First-principles data

Task: estimate the PW91 result for orthorhombic TaHf<sub>2</sub>NbSi<sub>4</sub> [Pmmm].
Answer: density of states within about 0.2 eV of the Fermi level 0.441 states/eV per atom

Task: estimate the RPBE result for tetragonal V<sub>2</sub>RuFe [P4/mmm] (under biaxial strain of -1.6% in the (100) plane).
Answer: density of states within about 0.2 eV of the Fermi level 1.164 states/eV per atom, spin polarisation near the Fermi level 33.28 %, largest spin moment on one atom 1.736 μB, energy relative to the unstrained cell 5.799 meV/atom and mean in-plane stress, positive in tension -4.612 GPa